crystal; case; method; remark; ΔE_elec of reaction [eV]; Gibbs free energy of reaction at 200 °C and 1 bar partial pressure of each gas [eV]; Gibbs free energy of reaction at 300 °C and 1 bar partial pressure of each gas [eV]; Gibbs free energy of reaction at 400 °C and 1 bar partial pressure of each gas [eV]
reaction Ru(cymene)(chd)(g) + 21 H2(g) → Ru(s) + 16 CH4(g); chd: 1,3-cyclohexadiene, cymene: p-cymene; optB88-vdW//rev-vdW-DF2; this method missed its lab check, putting depositions too far uphill; -15.83; -10.56; -10.07; -9.52